Simulation summary

## Sr6TiO8 (Fm-3m), Cl_O center, Wyckoff 24e, x = 0.2, y = 0, z = 0
r2SCAN with HSE06 band edges results
remark: further charges may be stable
transition level above valence band (+1/0): 3.68 eV
transition level below conduction band (+1/0): 1.07 eV

## Mn3Si (Pmmn), (001) face, outermost layer 2 Mn, subsurface Si
r²SCAN results
surface energy: 1.62 J/m²

## Sc2(CN2)3 (R-3c), Zr_Sc center
r2SCAN with HSE06 band edges results
remark: further charges may be stable
unpaired electrons (charge +1): 0.00
unpaired electrons (charge -1): 0.00
unpaired electrons (charge -2): 1

## Aurivillius-phase Bi2W2O9 (Pbcn), (310) face, outermost layer O (out of 3 O), subsurface O, W, Bi, O, 2 O, 2 O (out of 3 O) and O
r²SCAN results
filled surface states above valence top: 0.31 eV
tensile surface stress averaged over directions: -0.2 N/m

## Heusler Co2VAl, (111) face, outermost layer half a layer of Al, subsurface Co
r²SCAN results
tensile surface stress averaged over directions: 2.1 N/m

## 2H-WS2 (P63/mmc), N on S's site next to O on S's site
HSE results
remark: N_S–O_S(0) has its parts in two layers
net spin moment (charge 0): 1 μB

## monoclinic HfO2 (P21/c), Ba on Hf's site next to Mg on Hf's site
PBE0 results
remark: the host may rearrange around Ba_Hf–Mg_Hf(0); the host may rearrange around Ba_Hf–Mg_Hf(-2)
transition level above valence band (0/-2): 1.61 eV

## Pt2ZnAl (P4/mmm), (101) face, outermost layer half a layer of Zn, subsurface Pt
r²SCAN results
work function: 4.88 eV

## CdSiSb2 (I-42d), Li_Cd center
DD-RSH-CAM results
transition level above valence band (0/-1): 0.01 eV
transition level below conduction band (0/-1): 0.93 eV

## MgBeSe2 (I-42d), Er_Mg center, defect formation energy minimized over growth conditions
r2SCAN with HSE06 band edges results
remark: further charges may be stable
formation energy with Fermi level in mid gap: 1.14 eV

## MgB9N (R-3m), B vacancy, site 18h at 0.11 0.89 0.54, in the growth that favours it most
r2SCAN with HSE06 band edges results
formation energy with Fermi level in mid gap: 4.00 eV

## La4Bi2O9 (P1), V_O center, Wyckoff position 1a (0.17, 0.6, 0.58)
r2SCAN with HSE06 band edges results
unpaired electrons (charge +2): 0.00
unpaired electrons (charge +1): 1
unpaired electrons (charge 0): 0.00
unpaired electrons (charge -2): 0.00